First-principles data

r2SCAN gives Zn_Ge in tetragonal PtCaGeSi2 in I4mm (sublattice concentration 1/9) a density of electronic states g(E) within roughly 0.4 eV on either side of the Fermi level of 0.274 states/eV per atom.

PBEsol gives V_Pd^0 in tetragonal In2Pd in I4/mcm (simulation box of 24 atoms) a density of electronic states g(E) within roughly 0.4 eV on either side of the Fermi level of 0.435 states/eV per atom.

HSE06 gives V_Al^0 (12-fold site) in hexagonal Al6Pt4Ba in P-6m2 (simulation box of 33 atoms) a density of electronic states g(E) within roughly 0.4 eV on either side of the Fermi level of 0.323 states/eV per atom.

vdW-DF3-opt1 gives Si_Al (site 4 of 6) in monoclinic Al3AsSb2 in Pm (sublattice concentration 1/12) (remark: doubtful: it includes the strain energy of another functional's geometry) a substitutional energy of 1.55 eV.

HSE06 gives Pt substituting for Pd in ZrPdIn5 in P4/mmm (1 in 4) a substitutional energy of -0.06 eV.

HSEsol gives HfPo in P63/mmc a theoretical band gap E_g of 0.00 eV.

r2SCAN gives Al_Si^0 in tetragonal AlNaSi in P4/nmm (simulation box of 24 atoms) (remark: doubtful) a density of electronic states g(E) within roughly 0.4 eV on either side of the Fermi level of 0.143 states/eV per atom.

PET-OMAD-S (machine-learned potential) gives Ge_B (6-fold site) in α-B (sublattice concentration 1/48) a substitutional energy of 3.03 eV.

HSE06 predicts that Sb_Se (site 1 of 5) in a sheet of ordered Hf0.75Ti0.25S0.75Se1.25 (sublattice concentration 1/15) has a theoretical largest E_g near the Fermi energy of 0.354 eV and a theoretical E_gap (HOMO-LUMO) of 0.000 eV.

HSE06 gives Sr_Pt^0 (site 1 of 3) in tetragonal InZn3Pt4Sr2 in P-4m2 (30-atom supercell, referenced to the pure elements) (remark: doubtful: it includes the strain energy of another functional's geometry) a defect formation enthalpy ΔH_f of 2.79 eV.

PBEsol gives monoclinic Nb4TaSe2S2 in C2/m (remark: without LO-TO splitting) a maximum zone-center phonon frequency (no LO-TO splitting) of 362 1/cm.

PBEsol gives Cu substituting for Ni (12-fold site) in ZrNi12 in C2/m (1 in 24) (remark: doubtful: it relaxed to a cell whose proportions differ from the given one's by over 8%) a density of electronic states g(E) within roughly 0.4 eV on either side of the Fermi level of 1.506 states/eV per atom, a spin polarisation of the electronic states near the Fermi level of -37.22 %, a net spin magnetization integrated over the cell of 8.07 μB and a maximum site-projected spin moment of 0.456 μB.